Computed values

Compound	System	Functional	Remark	Activation energy of the vacancy hop relative to Ni's own (barrier difference less binding) [eV]
Ga on Ni's site in amorphous Ni50Ta50	mean over sites	PBEsol on r²SCAN geometries	the same calculation in r2SCAN missed its lab check; a learned potential made the glass; only 2 sites gave a value; sites were chosen for an easy hop of the host's atom	-0.01